When the (110) face of NiTi2O5 (Cmcm) (outermost layer 2 O, subsurface O) is calculated with r²SCAN+U, the direction-averaged surface stress (tensile positive) is 1.5 N/m. When Br interstitial migration in zincblende cadmium telluride (F-43m) (singly negative) is calculated with HSE06, the ΔE_m for 3D migration is 0.74 eV. We ran r²SCAN on a v_O[0] center in LiPbP3O9 (P-1) (site 2i at 0.43 0.43 0.84, O-rich) and found that its defect formation enthalpy ΔH_f is 4.1 eV. We ran DD-RSH-CAM on a H_i center in GeSb2Te4 (GST124) (R3m) and found that its (0/+) defect level above the top of the valence band is 0.34 eV and its (0/+) defect level below the bottom of the conduction band is 0.00 eV. When a v_N center in SrTiN2 (P4/nmm) (site 2a at 0.75 0.25 0) is calculated with r²SCAN with HSE06 band edges, the N_unpaired (q = +3) is 0.00, the N_unpaired (q = +2) is 1 and the N_unpaired (q = +1) is 0.00. When a v_Se center in Sc2(SeO3)2(SeO4) (P21/c) (site 4e at 0.29 0.1 0.05, in equilibrium with the phases into which the crystal would decompose) is calculated with r²SCAN with HSE06 band edges, the defect formation energy E^f for a mid-gap Fermi level is 3.42 eV. We ran r²SCAN+rVV10 with HSE06 band edges on an Al_Sn center in SnS2 (tin disulfide) (R-3m) (site 6c at 0 0 0.44) and found that its ZPL of the conduction-band-to-defect transition (initial charge state 0) is 1.58 eV, its Franck-Condon shift d_FC for capture of an electron by a center of charge 0 is 0.58 eV, its avg. phonon energy (e⁻ capture at q = 0) is 30 meV, its lower bound on the HR factor for electron capture at charge 0 is 19.3, its classical NMP barrier (e⁻ capture, initial charge state 0) is 0.43 eV and its photoluminescence peak energy for radiative recombination of a conduction-band electron with the defect in charge state 0 is 1.00 eV. When O vacancy in Na8Si7O18 (R-3m) (site 18h at 0.08 0.92 0.09, in the growth that favours it most) is calculated with r²SCAN with HSE06 band edges (remark: The perfect crystal gains by a distortion that a defect or a carrier set off in another calculation, so it is probably unstable at 0 K, and these numbers are for the undistorted form), the defect formation energy E^f for a mid-gap Fermi level is 1.43 eV.